Relaxed structures from a DFT study of interstitial O near the interface of amorphous HfO2 on monolayer WSe2

They can include metastable forms and reference structures, such as a clean host or a free molecule. Learned potentials proposed many of the starting structures, and made any amorphous part.

A periodic cell (H8Hf50O105Se32W16, charge -2), relaxed in r2SCAN+rVV10:
211
Lattice="13.1978 0 0 0 11.4296 0 0 0 20.1295" pbc="T T T"
Se 6.993 3.548 1.541
Se 10.337 3.546 1.544
Se 8.66 6.435 1.536
Se 2.043 0.687 1.621
Se 5.335 0.722 1.616
Se 8.677 0.699 1.551
Se 11.976 0.697 1.581
Se 3.677 3.528 1.613
Se 0.412 3.551 1.578
Se 2.046 6.422 1.599
Se 5.304 6.415 1.572
Se 11.98 6.412 1.561
Se 0.413 9.272 1.589
Se 3.67 9.315 1.62
Se 7.021 9.304 1.572
Se 10.332 9.285 1.563
W 8.671 2.612 3.204
W 11.956 2.603 3.246
W 0.394 5.458 3.249
W 7.008 5.464 3.19
W 10.318 5.46 3.2
W 5.349 8.348 3.218
W 8.67 8.338 3.216
W 11.959 8.309 3.24
W 7.03 11.201 3.238
W 10.317 11.185 3.24
W 2.035 2.591 3.279
W 5.358 2.632 3.262
W 3.675 5.447 3.252
W 2.051 8.324 3.273
W 0.399 11.167 3.28
W 3.696 11.188 3.298
Se 5.357 6.424 4.842
Se 8.658 6.412 4.848
Se 5.393 0.731 4.937
Se 8.676 0.726 4.9
Se 11.944 0.708 4.929
Se 0.382 3.566 4.928
Se 3.682 3.555 4.929
Se 7.048 3.585 4.87
Se 10.297 3.574 4.886
Se 2.029 6.41 4.918
Se 11.935 6.406 4.91
Se 0.391 9.254 4.937
Se 3.72 9.264 4.939
Se 7.016 9.28 4.888
Se 10.307 9.273 4.906
Se 2.038 0.692 4.963
H 5.912 6.486 7.028
O 5.419 3.461 7.264
H 2.785 5.564 7.308
H 8.341 7.012 7.314
H 0.346 0.335 7.523
O 0.12 10.823 7.628
O 0.914 2.078 7.729
O 3.543 6.036 7.677
O 10.917 2.474 7.789
O 6.199 6.172 7.899
O 8.252 7.752 7.929
Hf 5.934 1.731 8.071
O 2.738 9.42 8.132
O 3.962 0.985 8.208
O 7.926 1.35 8.387
O 13.018 4.995 8.444
O 1.036 7.595 8.502
Hf 12.621 3.114 8.612
Hf 4.994 4.671 8.792
O 11.867 8.576 8.77
O 10.553 6.359 8.895
O 5.969 11.193 8.913
Hf 3.021 7.546 9.031
Hf 0.634 9.585 9.026
Hf 2.359 1.905 9.06
O 5.017 8.65 9.109
O 3.136 3.849 9.173
Hf 9.897 8.236 9.214
Hf 4.024 10.513 9.249
Hf 9.852 1.991 9.335
Hf 12.609 6.687 9.439
Hf 6.683 7.476 9.462
O 8.716 3.717 9.599
O 9.777 11.203 9.636
O 5.773 2.846 9.704
O 2.111 0.011 9.834
O 8.002 9.19 9.8
Hf 7.745 11.227 9.86
O 4.438 6.406 10.069
O 11.705 1.314 10.21
O 0.778 2.847 10.199
O 11.24 3.632 10.304
O 6.513 5.307 10.287
Hf 9.862 5.196 10.545
O 1.909 6.182 10.55
O 8.72 7.022 10.642
O 2.299 9.03 10.559
O 13.031 10.549 10.711
O 8.323 1.453 11.044
O 13.193 7.983 11.03
O 3.152 2.188 11.109
Hf 7.248 3.332 11.065
Hf 2.267 4.234 11.069
O 10.407 8.963 11.064
O 11.526 6.151 11.234
O 4.334 10.741 11.301
Hf 11.132 11.024 11.298
O 6.359 7.87 11.541
O 7.001 10.497 11.669
Hf 12.524 2.543 11.765
Hf 1.543 10.896 11.816
Hf 5.27 6.073 11.918
Hf 1.787 7.641 12.04
Hf 8.401 8.765 12.002
O 8.775 4.414 12.085
Hf 4.334 1.222 12.348
O 6.217 1.865 12.252
O 3.755 4.763 12.294
O 0.767 4.095 12.357
O 3.825 7.81 12.508
O 0.654 1.153 12.626
Hf 11.793 7.74 12.579
Hf 5.263 9.37 12.635
O 11.106 1.2 12.67
O 6.249 4.379 12.674
O 9.24 10.664 12.822
O 11.809 10.01 12.99
Hf 7.58 0.515 13.13
O 1.252 9.352 13.15
O 2.866 0.126 13.253
O 11.671 3.569 13.291
O 0.524 6.726 13.287
O 9.789 8.145 13.393
O 5.531 11.287 13.628
O 8.493 2.273 13.726
O 7.131 8.928 13.679
O 11.294 6.001 13.84
O 3.699 2.456 13.931
Hf 7.944 4.316 13.966
Hf 13.052 4.952 14.042
O 5.36 6.385 14.049
O 8.113 6.322 14.113
Hf 10.457 2.285 14.254
Hf 1.855 1.522 14.418
Hf 4.46 4.299 14.361
Hf 10.473 9.952 14.489
O 2.926 5.522 14.64
O 11.973 8.257 14.578
O 4.812 9.018 14.682
O 0.627 3.068 14.783
O 7.578 0.023 15.141
O 9.624 4.169 15.143
Hf 9.928 6.681 15.091
Hf 6.726 7.567 15.136
Hf 0.344 9.327 15.129
O 6.38 3.998 15.181
Hf 3.584 7.257 15.268
O 10.078 0.567 15.372
O 1.298 11.266 15.439
Hf 5.617 10.771 15.582
O 2.064 8.506 15.782
O 11.973 10.451 15.889
O 9.897 8.564 15.964
O 11.52 2.542 16.058
O 13.153 5.204 16.072
O 2.282 2.117 16.432
O 5.265 7.07 16.438
O 4.301 3.92 16.488
O 8.009 6.753 16.499
O 6.701 9.374 16.617
O 6.024 1.214 16.68
Hf 0.247 3.226 16.843
O 4.015 11.096 16.838
O 8.156 2.862 16.945
O 10.474 5.877 16.875
Hf 8.353 0.795 16.951
O 12.933 8.105 16.992
Hf 6.232 3.404 17.138
O 3.001 6.593 17.119
Hf 11.399 0.553 17.184
Hf 10.155 3.763 17.181
Hf 1.938 0.193 17.384
O 0.095 1.213 17.618
O 9.631 10.717 17.565
Hf 10.717 8.92 17.808
Hf 12.402 6.149 17.878
Hf 1.716 8.018 17.867
O 10.033 1.786 18
Hf 3.221 3.149 18.03
O 11.946 4.11 18.13
O 6.426 5.148 18.183
O 1.435 3.828 18.299
Hf 4.738 6.5 18.268
O 1.448 9.981 18.319
Hf 5.071 0.555 18.435
Hf 8.092 6.48 18.39
O 7.263 0.124 18.559
Hf 7.093 9.509 18.567
O 11.895 10.451 18.638
O 5.215 2.618 18.729
O 8.826 8.392 18.684
H 12.857 10.27 18.721
O 3.096 1.192 18.777
O 9.099 4.685 18.85
O 0.841 6.624 18.919
O 11.19 7.352 18.909
O 6.427 7.564 18.95
O 3.622 8.112 18.989
O 3.613 4.982 19.154
H 2.683 5.296 19.185
H 4.138 8.95 19.173
O 5.259 10.131 19.197
H 8.626 4.038 19.39

A periodic cell (H8Hf50O105Se32W16, charge -2), relaxed in r2SCAN+rVV10:
211
Lattice="13.1978 0 0 0 11.4296 0 0 0 20.1295" pbc="T T T"
Se 8.674 6.403 1.547
Se 2.041 0.65 1.641
Se 5.345 0.687 1.628
Se 8.685 0.661 1.566
Se 11.981 0.664 1.607
Se 0.413 3.517 1.602
Se 3.678 3.492 1.623
Se 7 3.513 1.553
Se 10.348 3.513 1.562
Se 2.047 6.39 1.618
Se 5.313 6.381 1.576
Se 11.991 6.375 1.596
Se 0.414 9.238 1.614
Se 10.339 9.248 1.588
Se 3.672 9.276 1.628
Se 7.034 9.262 1.584
W 8.679 2.577 3.214
W 7.017 5.433 3.196
W 10.321 5.426 3.22
W 5.355 8.312 3.223
W 8.677 8.299 3.236
W 2.039 2.555 3.296
W 5.363 2.597 3.272
W 11.959 2.569 3.271
W 0.402 5.423 3.275
W 3.68 5.414 3.26
W 2.056 8.292 3.292
W 11.964 8.276 3.269
W 0.404 11.132 3.305
W 10.322 11.149 3.262
W 3.703 11.151 3.307
W 7.035 11.162 3.25
Se 5.362 6.387 4.841
Se 5.398 0.697 4.948
Se 8.676 0.692 4.915
Se 3.689 3.523 4.938
Se 10.295 3.54 4.902
Se 7.055 3.552 4.874
Se 2.039 6.376 4.933
Se 8.659 6.374 4.867
Se 11.939 6.37 4.936
Se 3.73 9.229 4.949
Se 7.017 9.243 4.9
Se 10.309 9.238 4.93
Se 2.05 0.656 4.981
Se 11.948 0.672 4.954
Se 0.388 3.529 4.951
Se 0.4 9.222 4.966
H 5.813 6.669 7.032
O 5.458 3.415 7.238
H 2.797 5.512 7.31
H 8.488 7.023 7.325
H 0.371 0.363 7.588
O 3.554 6.036 7.609
O 0.924 2.056 7.743
O 10.957 2.498 7.732
O 0.129 10.861 7.745
O 6.141 6.295 7.863
O 8.38 7.743 7.962
Hf 5.917 1.708 8.104
O 2.814 9.428 8.111
O 3.97 0.95 8.29
O 13.033 5.095 8.263
O 7.927 1.35 8.416
O 1.02 7.704 8.422
Hf 12.67 3.22 8.51
Hf 4.997 4.702 8.704
O 11.92 8.636 8.857
O 5.992 11.133 8.94
O 3.158 3.81 9.027
O 10.639 6.411 8.958
Hf 2.98 7.522 9.003
Hf 2.36 1.899 9.102
Hf 0.65 9.636 9.14
O 4.997 8.497 9.244
Hf 9.911 2.036 9.281
Hf 9.995 8.283 9.291
Hf 4.019 10.465 9.317
Hf 12.729 6.695 9.452
Hf 6.81 7.494 9.457
O 8.748 3.751 9.555
O 9.837 11.221 9.646
O 5.805 2.908 9.692
O 8.084 9.208 9.817
O 2.06 0.001 9.933
Hf 7.778 11.227 9.868
O 0.82 3.094 10.11
O 11.706 1.39 10.212
O 11.298 3.719 10.182
O 6.482 5.494 10.16
O 4.053 6.025 10.191
O 1.614 6.223 10.406
Hf 9.894 5.214 10.534
O 2.354 8.947 10.471
O 8.783 7.043 10.697
O 12.922 10.573 10.899
O 3.285 2.267 11.043
Hf 7.303 3.314 11.005
Hf 2.379 4.377 10.957
O 8.398 1.455 11.053
O 13.158 8.042 11.081
O 10.463 9.004 11.187
O 11.551 6.091 11.314
O 4.433 10.763 11.323
Hf 11.07 11.175 11.313
O 6.381 7.86 11.549
Hf 12.632 2.8 11.734
O 7.119 10.496 11.707
Hf 5.218 6.072 11.885
Hf 1.779 7.683 12
Hf 1.369 11.161 11.987
O 8.864 4.336 12.08
Hf 8.456 8.741 12.068
O 0.979 1.708 12.329
O 6.296 1.891 12.278
O 0.862 4.399 12.32
Hf 4.357 1.298 12.373
O 3.724 4.745 12.406
O 3.853 7.786 12.423
O 6.339 4.44 12.489
Hf 11.756 7.632 12.623
Hf 5.265 9.38 12.608
O 11.253 1.344 12.651
O 9.4 10.674 12.897
O 1.498 9.392 13.04
Hf 7.637 0.516 13.143
O 2.923 0.195 13.25
O 11.842 3.743 13.38
O 0.479 6.996 13.416
O 9.743 8.011 13.484
O 11.909 9.435 13.646
O 5.594 11.308 13.639
O 7.126 8.905 13.704
O 0.313 0.077 13.817
O 8.587 2.237 13.78
Hf 7.852 4.203 13.906
O 3.671 2.472 13.97
O 7.975 6.196 14.102
O 5.209 6.288 14.064
Hf 10.579 2.399 14.234
Hf 0.105 5.07 14.171
O 11.491 6.215 14.163
Hf 4.235 4.345 14.437
Hf 1.796 1.457 14.477
O 2.622 5.582 14.637
O 4.737 9.02 14.639
Hf 0.475 9.777 14.818
Hf 10.307 9.99 14.794
O 0.75 3.154 14.877
O 6.228 3.838 15.036
O 9.63 4.245 15.102
Hf 9.774 6.474 15.137
Hf 6.607 7.51 15.078
O 7.699 11.333 15.116
O 10.274 0.631 15.263
Hf 3.403 7.308 15.281
Hf 5.615 10.742 15.583
O 1.723 11.176 15.69
O 1.856 8.504 15.768
O 10.207 8.309 15.954
O 12.037 10.302 16
O 11.541 2.578 16.103
O 13.13 5.192 16.249
O 7.952 6.875 16.428
O 5.142 7.117 16.398
O 2.29 2.119 16.566
O 4.247 4.029 16.558
O 6.648 9.334 16.595
O 6.117 1.153 16.657
O 8.165 2.84 16.849
Hf 8.351 0.743 16.918
Hf 0.275 3.223 16.929
Hf 6.225 3.391 17.042
O 4.115 11.07 16.953
Hf 11.432 0.527 17.116
O 10.169 5.789 17.089
O 2.903 6.615 17.111
O 9.688 10.556 17.106
Hf 10.112 3.688 17.248
O 12.716 7.934 17.196
Hf 1.988 0.181 17.591
O 0.103 1.156 17.625
Hf 1.569 8.003 17.85
Hf 10.851 8.8 17.838
O 9.988 1.636 17.977
O 6.491 5.144 18.008
Hf 3.238 3.138 18.113
Hf 12.351 6.055 18.096
O 11.878 4.015 18.234
Hf 4.735 6.481 18.216
Hf 8.22 6.416 18.295
O 1.428 3.762 18.443
O 1.412 9.932 18.433
O 7.377 0.019 18.527
Hf 5.171 0.527 18.473
Hf 7.067 9.393 18.54
O 8.85 8.378 18.609
O 5.29 2.618 18.665
O 11.761 10.479 18.707
O 3.216 1.181 18.905
O 9.007 4.53 18.932
O 6.461 7.469 18.915
O 3.605 8.076 18.94
H 12.715 10.358 18.888
O 0.824 6.571 19.003
O 11.068 7.234 19.063
O 3.624 5.003 19.172
H 2.699 5.322 19.24
H 4.085 8.903 19.189
O 5.321 10.121 19.272
H 8.427 3.945 19.436

A periodic cell (H8Hf50O105Se32W16, charge -2), relaxed in r2SCAN+rVV10:
211
Lattice="13.1978 0 0 0 11.4296 0 0 0 20.1295" pbc="T T T"
Se 2.055 0.653 1.649
Se 5.358 0.69 1.638
Se 8.699 0.664 1.575
Se 11.995 0.666 1.615
Se 0.428 3.52 1.612
Se 3.692 3.497 1.633
Se 7.012 3.517 1.564
Se 10.362 3.516 1.572
Se 2.062 6.393 1.628
Se 5.325 6.383 1.589
Se 8.687 6.404 1.557
Se 12.005 6.377 1.607
Se 0.428 9.24 1.624
Se 3.685 9.278 1.638
Se 7.047 9.264 1.593
Se 10.352 9.25 1.597
W 8.692 2.58 3.224
W 7.031 5.435 3.208
W 10.334 5.428 3.231
W 5.369 8.316 3.235
W 8.69 8.301 3.245
W 2.054 2.558 3.305
W 5.376 2.601 3.282
W 11.973 2.571 3.279
W 0.417 5.426 3.286
W 3.693 5.417 3.272
W 2.07 8.293 3.303
W 11.978 8.279 3.278
W 0.418 11.135 3.313
W 3.716 11.153 3.317
W 7.05 11.165 3.258
W 10.336 11.152 3.27
Se 8.691 0.694 4.923
Se 3.702 3.525 4.949
Se 10.309 3.542 4.912
Se 7.068 3.554 4.886
Se 2.054 6.379 4.946
Se 5.376 6.392 4.854
Se 8.674 6.378 4.878
Se 11.953 6.373 4.945
Se 7.032 9.246 4.91
Se 10.322 9.241 4.939
Se 2.063 0.659 4.99
Se 5.412 0.699 4.956
Se 11.962 0.674 4.962
Se 0.402 3.532 4.959
Se 0.413 9.225 4.976
Se 3.744 9.232 4.96
H 5.913 6.543 7.009
O 5.456 3.432 7.253
H 2.803 5.501 7.352
H 8.408 7.006 7.365
H 0.354 0.332 7.597
O 3.567 6.017 7.639
O 0.94 2.08 7.727
O 10.956 2.47 7.736
O 0.088 10.842 7.77
O 6.209 6.207 7.867
O 8.303 7.742 7.983
Hf 5.942 1.702 8.077
O 2.747 9.468 8.119
O 3.962 0.973 8.246
O 13.016 5.082 8.282
O 7.95 1.321 8.391
Hf 12.657 3.203 8.512
O 1.028 7.651 8.479
Hf 5.023 4.68 8.75
O 11.883 8.602 8.841
O 10.576 6.398 8.915
Hf 3.039 7.56 8.987
O 5.978 11.194 8.97
Hf 2.373 1.916 9.082
O 3.172 3.867 9.132
O 5.033 8.658 9.093
Hf 0.659 9.601 9.141
Hf 9.89 2.002 9.278
Hf 9.929 8.274 9.288
Hf 4.005 10.509 9.301
Hf 12.64 6.702 9.412
Hf 6.687 7.484 9.463
O 8.746 3.71 9.553
O 9.828 11.168 9.647
O 5.801 2.843 9.691
O 8.033 9.189 9.829
O 2.05 0.038 9.925
Hf 7.767 11.215 9.877
O 4.472 6.408 10.046
O 0.784 3.035 10.114
O 11.677 1.359 10.232
O 11.286 3.704 10.191
O 6.568 5.333 10.226
Hf 9.852 5.2 10.508
O 1.943 6.194 10.466
O 2.377 8.965 10.479
O 8.782 7.037 10.711
O 12.925 10.531 10.906
O 8.401 1.433 11.048
O 3.277 2.239 11.047
Hf 7.277 3.326 11.013
Hf 2.293 4.262 11.049
O 0.003 7.954 11.04
O 10.462 8.983 11.181
O 11.516 6.099 11.27
O 4.436 10.763 11.317
Hf 11.062 11.132 11.316
O 6.391 7.871 11.554
Hf 12.569 2.755 11.736
O 7.115 10.489 11.723
Hf 5.277 6.074 11.902
Hf 1.827 7.661 11.992
Hf 1.371 11.162 11.977
O 8.844 4.337 12.077
Hf 8.453 8.726 12.071
O 0.978 1.727 12.338
O 6.303 1.879 12.285
O 0.765 4.406 12.315
O 3.752 4.791 12.316
Hf 4.37 1.276 12.364
O 3.874 7.794 12.461
O 6.309 4.402 12.568
Hf 11.771 7.614 12.601
Hf 5.27 9.385 12.624
O 11.253 1.302 12.673
O 9.406 10.66 12.897
O 1.499 9.389 13.023
Hf 7.644 0.508 13.145
O 2.924 0.195 13.246
O 11.8 3.719 13.382
O 0.489 6.971 13.399
O 9.756 8.017 13.495
O 11.925 9.421 13.622
O 7.133 8.902 13.713
O 5.592 11.306 13.651
O 0.32 0.074 13.805
O 8.597 2.228 13.784
O 3.668 2.494 13.929
Hf 7.881 4.197 13.92
O 7.995 6.197 14.108
O 11.481 6.205 14.138
O 5.248 6.302 14.067
Hf 0.058 5.059 14.176
Hf 10.576 2.365 14.256
Hf 4.308 4.335 14.407
Hf 1.794 1.46 14.463
O 2.695 5.559 14.611
O 4.753 9.022 14.66
Hf 0.496 9.768 14.799
Hf 10.331 9.962 14.781
O 0.734 3.152 14.869
O 6.276 3.837 15.071
O 9.641 4.233 15.125
Hf 6.628 7.515 15.096
O 7.698 11.334 15.124
Hf 9.781 6.468 15.152
O 10.265 0.601 15.284
Hf 3.429 7.294 15.271
Hf 5.628 10.739 15.596
O 1.736 11.169 15.674
O 1.864 8.483 15.75
O 10.221 8.299 15.963
O 12.051 10.291 15.982
O 11.544 2.556 16.113
O 13.117 5.184 16.248
O 7.968 6.861 16.441
O 5.159 7.108 16.405
O 2.29 2.111 16.545
O 4.273 4 16.529
O 6.668 9.33 16.609
O 6.126 1.145 16.677
Hf 8.367 0.723 16.933
O 8.182 2.818 16.875
Hf 0.278 3.208 16.925
O 4.124 11.062 16.96
Hf 11.443 0.502 17.127
Hf 6.245 3.38 17.065
O 10.182 5.78 17.104
O 2.916 6.603 17.102
O 9.7 10.537 17.144
O 12.72 7.917 17.202
Hf 10.124 3.673 17.264
Hf 2 0.169 17.576
O 0.115 1.144 17.622
Hf 1.576 7.988 17.835
Hf 10.857 8.783 17.855
O 10.008 1.618 17.991
O 6.498 5.137 18.027
Hf 3.248 3.131 18.088
Hf 12.36 6.042 18.109
O 11.891 3.999 18.242
Hf 4.742 6.48 18.222
Hf 8.225 6.404 18.312
O 1.441 3.759 18.424
O 1.421 9.919 18.415
O 7.386 0.012 18.546
Hf 5.176 0.521 18.485
O 8.859 8.361 18.627
Hf 7.079 9.388 18.557
O 5.289 2.614 18.678
O 11.797 10.453 18.704
O 3.215 1.179 18.893
O 9.017 4.52 18.946
O 6.467 7.463 18.926
O 3.607 8.069 18.939
H 12.755 10.325 18.866
O 0.842 6.557 19
O 11.083 7.221 19.082
O 3.633 4.99 19.16
H 2.707 5.307 19.228
H 4.084 8.897 19.19
O 5.326 10.113 19.279
H 8.444 3.935 19.456

A periodic cell (H8Hf50O105Se32W16), relaxed in r2SCAN+rVV10:
211
Lattice="13.1978 0 0 0 11.4296 0 0 0 20.1295" pbc="T T T"
Se 8.678 0.664 1.546
Se 6.993 3.514 1.532
Se 10.341 3.513 1.548
Se 8.664 6.407 1.527
Se 2.032 0.655 1.624
Se 5.332 0.687 1.601
Se 11.972 0.668 1.591
Se 0.403 3.516 1.586
Se 3.665 3.488 1.605
Se 2.032 6.391 1.598
Se 5.3 6.383 1.554
Se 11.974 6.378 1.569
Se 0.403 9.243 1.593
Se 3.661 9.284 1.612
Se 7.021 9.27 1.557
Se 10.33 9.254 1.566
W 5.355 2.596 3.248
W 8.67 2.578 3.196
W 3.672 5.415 3.236
W 7.005 5.435 3.173
W 10.311 5.426 3.203
W 5.344 8.314 3.202
W 8.665 8.305 3.211
W 11.953 8.277 3.246
W 7.024 11.168 3.227
W 10.312 11.152 3.242
W 2.029 2.558 3.281
W 11.951 2.571 3.255
W 0.387 5.423 3.253
W 2.045 8.294 3.27
W 0.395 11.134 3.287
W 3.695 11.156 3.29
Se 7.045 3.555 4.849
Se 5.353 6.39 4.823
Se 8.646 6.38 4.843
Se 5.393 0.7 4.928
Se 8.664 0.693 4.895
Se 11.938 0.673 4.936
Se 0.378 3.533 4.936
Se 3.684 3.525 4.917
Se 10.286 3.539 4.889
Se 2.03 6.376 4.908
Se 11.927 6.373 4.913
Se 0.389 9.221 4.942
Se 3.72 9.23 4.928
Se 7.007 9.247 4.875
Se 10.298 9.239 4.907
Se 2.041 0.658 4.963
H 5.799 6.695 7.044
O 5.486 3.426 7.25
H 2.803 5.671 7.217
H 8.494 7.002 7.309
H 0.375 0.348 7.542
O 3.54 6.082 7.691
O 0.137 10.847 7.706
O 0.966 2.066 7.76
O 10.994 2.451 7.865
O 6.127 6.324 7.877
O 8.417 7.691 7.984
Hf 5.989 1.713 8.086
O 2.838 9.369 8.178
O 4.044 0.951 8.255
O 7.98 1.34 8.454
O 13.118 5.032 8.464
O 1.056 7.662 8.537
Hf 12.716 3.152 8.61
Hf 5.011 4.7 8.701
O 11.949 8.619 8.907
O 6.039 11.115 8.926
O 10.702 6.351 9.042
Hf 2.425 1.882 9.07
O 3.19 3.79 9.104
Hf 3.001 7.51 9.12
Hf 0.67 9.643 9.107
Hf 10.027 8.21 9.301
O 5.013 8.503 9.344
Hf 4.085 10.471 9.268
Hf 9.991 2.001 9.437
Hf 6.847 7.467 9.472
O 8.802 3.727 9.634
Hf 12.761 6.671 9.558
O 5.813 2.895 9.694
O 8.141 9.177 9.844
O 9.892 11.239 9.758
O 2.12 11.388 9.779
Hf 7.815 11.212 9.865
O 0.882 2.944 10.219
O 6.494 5.477 10.159
O 4.061 5.995 10.219
O 11.862 1.304 10.295
O 11.338 3.622 10.319
Hf 9.945 5.157 10.632
O 1.638 6.237 10.591
O 2.269 9.021 10.613
O 8.811 6.998 10.726
O 13.108 10.544 10.929
Hf 7.293 3.328 11.007
Hf 2.397 4.367 10.978
O 8.278 1.44 11.074
O 3.217 2.108 11.098
O 13.128 8.005 11.198
O 10.513 8.96 11.201
O 4.258 10.759 11.347
Hf 11.202 11.029 11.338
O 11.602 6.038 11.408
O 6.4 7.829 11.57
O 7.058 10.482 11.675
Hf 12.703 2.645 11.793
Hf 1.77 10.977 11.824
Hf 5.215 6.072 11.894
Hf 1.717 7.727 12.133
Hf 8.451 8.726 12.066
O 8.88 4.291 12.155
O 6.27 1.941 12.329
Hf 4.391 1.296 12.437
O 10.406 1.529 12.369
O 0.896 4.244 12.37
O 3.758 4.674 12.406
O 3.829 7.796 12.428
O 6.343 4.47 12.494
O 0.883 1.27 12.617
Hf 5.283 9.364 12.585
Hf 11.702 7.63 12.669
O 11.704 1.018 12.924
O 9.366 10.612 12.88
Hf 7.641 0.532 13.114
O 1.379 9.489 13.163
O 11.807 3.667 13.338
O 2.989 0.138 13.391
O 9.739 7.996 13.48
O 0.434 7.095 13.614
O 5.625 11.291 13.601
O 7.138 8.911 13.697
O 11.893 9.5 13.666
O 8.422 2.268 13.926
Hf 7.782 4.235 13.93
O 3.687 2.477 13.998
Hf 0.052 5.034 14.135
O 7.963 6.229 14.103
O 5.2 6.302 14.068
O 11.442 6.161 14.162
Hf 10.445 2.494 14.268
Hf 1.889 1.515 14.47
Hf 4.225 4.371 14.456
O 2.627 5.62 14.595
O 4.781 8.999 14.611
O 0.713 3.127 14.841
Hf 10.198 10.054 14.791
Hf 0.32 9.398 15.05
O 6.182 3.91 15.088
O 9.594 4.253 15.136
Hf 9.744 6.491 15.147
Hf 6.62 7.528 15.09
O 7.714 11.297 15.097
O 10.206 0.695 15.25
Hf 3.474 7.302 15.274
O 1.21 11.236 15.443
Hf 5.625 10.726 15.54
O 2.043 8.606 15.797
O 10.149 8.348 15.923
O 11.921 10.327 16.006
O 11.497 2.62 16.102
O 13.151 5.185 16.163
O 7.938 6.831 16.442
O 5.173 7.101 16.415
O 2.284 2.077 16.494
O 6.065 1.141 16.602
O 4.187 3.998 16.556
O 6.654 9.329 16.582
O 12.868 8.03 16.828
O 4.007 11.068 16.795
Hf 8.294 0.793 16.894
O 8.112 2.884 16.888
Hf 0.24 3.217 16.899
Hf 11.391 0.595 17.102
Hf 6.177 3.406 17.074
O 10.205 5.833 17.087
O 2.932 6.592 17.093
O 9.613 10.611 17.091
Hf 10.088 3.728 17.285
Hf 1.937 0.142 17.409
O 0.075 1.187 17.592
Hf 1.665 8.018 17.848
Hf 10.807 8.913 17.775
Hf 12.36 6.121 17.905
O 9.952 1.682 17.977
Hf 3.197 3.112 18.108
O 6.435 5.141 18.059
O 11.893 4.101 18.186
Hf 4.724 6.479 18.24
Hf 8.159 6.441 18.326
O 1.375 9.959 18.336
Hf 5.079 0.5 18.394
O 1.403 3.766 18.386
O 7.314 0.053 18.496
Hf 7.077 9.434 18.534
O 8.865 8.386 18.581
O 5.224 2.569 18.656
O 11.706 10.568 18.686
O 3.114 1.114 18.791
O 8.998 4.586 18.94
O 0.785 6.622 18.889
O 11.262 7.42 18.928
O 6.453 7.502 18.908
O 3.594 8.094 18.935
H 12.642 10.457 18.935
O 3.61 4.976 19.156
H 2.687 5.292 19.244
H 4.095 8.925 19.159
O 5.263 10.102 19.16
H 8.457 4.001 19.489
